| formula | case | functional | remark | energy of the molecule beside the bond before it reacts (relative to the free gas and the empty glass) [eV] |
|---|---|---|---|---|
| low-density amorphous form of SiO$_{2}$ | reaction Si-O + HCl → Si-Cl + H-O of one molecule with one Si-O bond, one representative site, d(Si–O) = 1.63 Å, ∠Si–O–Si = 127°, attacked Si bound to 4 O, leaving O to 2 Si | r2SCAN on r2SCAN+rVV10 geometries | not checked against measurements; the glass is a bond-switching model | -0.18 |
| La$_{2}$Si$_{2}$O$_{7}$ in non-crystalline form | reaction Si-O + HCl → Si-Cl + H-O of one molecule with one Si-O bond, at a 1.69 Å scissile bond chosen as representative, where the attacked silicon has 4 O ligands and the leaving oxygen binds 2 Si and 1 La at 90° and 135° to the bond | r2SCAN on r2SCAN+rVV10 geometries | not checked against measurements; a learned potential made the glass; other bonds change too; the search is unsure in glasses with a metal; includes a lasting rearrangement of the glass | 3.51 |
| Ta$_{3}$N$_{5}$ in non-crystalline form | reaction Ta-N + H2 → Ta-H + H-N of one molecule with one Ta-N bond, for one 2.2 Å bond chosen for a low-energy transition state, attacked Ta bonded to 6 N, leaving N bonded to 4 Ta at 96°, 98° and 160° to that bond | r2SCAN on r2SCAN+rVV10 geometries | not checked against measurements; a learned potential made the glass; the search is unsure in glasses with a metal | 0.59 |
| low-k organosilicate glass (SiCOH) with a 1:1 CH3:Si ratio (Si$_{22}$C$_{22}$O$_{33}$H$_{66}$ supercell) | reaction Si-O + CH3OH → Si-OCH3 + H-O of one molecule with one Si-O bond, representative scissile bond of 1.63 Å, attacked Si center bearing 3 O and 1 C, departing O 2-fold coordinated by Si with a bond angle of 130° | rev-vdW-DF2 on r2SCAN+rVV10 geometries | not checked against measurements; the glass is a bond-switching model | -0.38 |
| MgSiO$_{3}$ in non-crystalline form | reaction Mg-O + H2 → Mg-H + H-O of one molecule with one Mg-O bond, one Mg–O bond (2.01 Å, chosen for a low saddle-point energy), Mg under attack 4-fold coordinated by O, leaving O shared by 1 Si and 3 Mg at 88°, 91° and 122° to the bond | rev-vdW-DF2 on r2SCAN+rVV10 geometries | not checked against measurements; a learned potential made the glass; the search is unsure in glasses with a metal; includes a lasting rearrangement of the glass | 0.48 |
| Si$_{4}$O$_{5}$N$_{2}$ in non-crystalline form | reaction Si-N + HCl → Si-Cl + H-N of one molecule with one Si-N bond, single representative site, d(Si–N) = 1.71 Å, attacked Si coordination: 1 O + 3 N, leaving N coordination: 3 Si, ∠Si–N–Si = 113° and 119° to the breaking bond | r2SCAN+rVV10 | not checked against measurements; a learned potential made the glass | 0.07 |
| CaMgSi$_{2}$O$_{6}$ in non-crystalline form | reaction Ca-O + HF → Ca-F + H-O of one molecule with one Ca-O bond, one 2.36 Å bond picked as representative, attacked Ca with 6 O and leaving O with 1 Si + 1 Mg + 1 Ca at 104°/129° to the bond | PBE0-D3(BJ) on r2SCAN+rVV10 geometries | not checked against measurements; a learned potential made the glass; other bonds change too; the search is unsure in glasses with a metal | -0.53 |
| a-Si:H (10% H, H$_{12}$Si$_{108}$ cell) | reaction Si-Si + HCl → Si-Cl + H-Si of one molecule with one Si-Si bond, d(Si–Si) = 2.29 Å for a single typical bond, attacked Si: 1 H, 3 Si, leaving Si: 4 Si at 103/113/123° to the bond | r2SCAN on r2SCAN+rVV10 geometries | not checked against measurements; a learned potential made the glass; some cells of the glass have a lower form | 1.17 |
| glassy SiO_x at x = 1.75 (Si$_{40}$O$_{70}$ structural model) | reaction Si-Si + HBr → Si-Br + H-Si of one molecule with one Si-Si bond, one typical site, d(Si–Si) = 2.32 Å, attacked Si bound to 3 O + 1 Si, leaving Si to 2 O + 2 Si, ∠(attacked–leaving–neighbor) = 106°, 106°, 117° | rev-vdW-DF2 on r2SCAN+rVV10 geometries | not checked against measurements; the glass is a bond-switching model | 1.84 |
| amorphous InGaZnO4 | reaction In-O + H2 → In-H + H-O of one molecule with one In-O bond, at one 2.19 Å bond picked as typical, with the attacked In bonded to 6 O, and the leaving O to 4 In at angles of 108°, 112° and 139° to the bond | rev-vdW-DF2 on r2SCAN+rVV10 geometries | not checked against measurements; a learned potential made the glass; the search is unsure in glasses with a metal | 0.71 |
| LaAlO$_{3}$ in non-crystalline form | reaction Al-O + H2 → Al-H + H-O of one molecule with one Al-O bond, at a 1.78 Å scissile bond chosen as representative, where the attacked aluminum has 4 O ligands and the leaving oxygen binds 2 Al and 1 La at 114° and 122° to the bond | rev-vdW-DF2 on r2SCAN+rVV10 geometries | not checked against measurements; a learned potential made the glass; the search is unsure in glasses with a metal | 0.18 |
| As$_{2}$Se$_{3}$ in non-crystalline form | reaction Se-Se + HCl → Se-Cl + H-Se of one molecule with one Se-Se bond, one 2.36 Å Se–Se bond picked for a low transition state, attacked Se bonded to 1 Se and 1 As, leaving Se bonded to 1 Se and 1 As at 99° to the bond | rev-vdW-DF2 on r2SCAN+rVV10 geometries | not checked against measurements; a learned potential made the glass | 0.18 |